First-principles data

## OH-terminated amorphous HfO2 (6.7 OH nm⁻²), diethylzinc adsorbed on a full inhibitor layer of butanethiol (bound by BuSH + OH* → C4H9S* + H2O; 3.3 per nm²), less one molecule per cell,, slab cell with a surface area of 1.19 nm²
transition-state theory on r²SCAN+rVV10 results
remark: not checked against measurements; one patch of a glass that a learned potential made; with estimated vibrations
Arrhenius activation energy of molecular desorption (250 °C): 0.65 eV
log10 of the prefactor of molecular desorption in s⁻¹ (250 °C): 17.0
log10 of the rate constant of molecular desorption in s⁻¹ (150 °C): 9.2
log10 of the rate constant of molecular desorption in s⁻¹ (250 °C): 10.7
log10 of the rate constant of molecular desorption in s⁻¹ (350 °C): 11.7